DFT results

GaNbSe2Te2 (space group P-6m2)
functional: LDA
remark: doubtful: it includes the strain energy of another functional's geometry
formation energy per atom: -0.27 eV atom⁻¹

Ru₅Ta₃W₂ (space group P2/m, no. 10), (001) biaxial strain, ε = +2%
functional: MACE-MPA-0 (machine-learned potential)
mean atomic volume: 16.0 Å³/atom

Ag₅Li₃ (space group P3m1, no. 156)
functional: WC
density of states within about 0.2 eV of the Fermi energy: 0.330 states/eV per atom

CdSe₂Sn (space group P6̄m2, no. 187), at 6 gigapascals
functional: LDA
mean atomic volume: 26.0 Å³/atom

Li₇O₆Ta (space group R3, no. 146), (0001) biaxial strain, ε = +1%
functional: MACE-MPA-0 (machine-learned potential)
energy relative to the unstrained structure: 1.043 meV/atom
average in-plane normal stress (+ tensile, − compressive): 1.718 GPa

COSc₂ (space group P6̄m2, no. 187)
functional: PBE
formation energy per atom: -1.79 eV atom⁻¹

Ba₂HfO₆Zr (space group Fm3̄m, no. 225)
functional: SCAN
formation energy per atom: -3.73 eV atom⁻¹

MoSSe, sheet
functional: SevenNet-l3i5 (machine-learned potential)
mean in-plane stiffness (2D Young's modulus): 78.70 N/m

Mg₂O₃Zn (space group I4/mmm, no. 139), uniaxial strain ∥ [100]: -0.8%
functional: rigid-ion Morse (force field)
energy relative to the unstrained structure: 0.497 meV/atom
uniaxial stress σ (positive in tension): -2.156 GPa

Cr₂MoN₄W (space group P3m1, no. 156), P3m1 atomic arrangement with 4% mixed pairs
functional: MACE-MPA-0 (machine-learned potential)
formation energy per atom: -0.38 eV atom⁻¹

Co₄InLiSe₈ (space group F4̄3m, no. 216)
functional: PBEsol
remark: without LO-TO splitting
top zone-centre optical mode: 332 1/cm

SnGeO3 (space group Cm)
functional: PBE
formation energy per atom: -1.35 eV atom⁻¹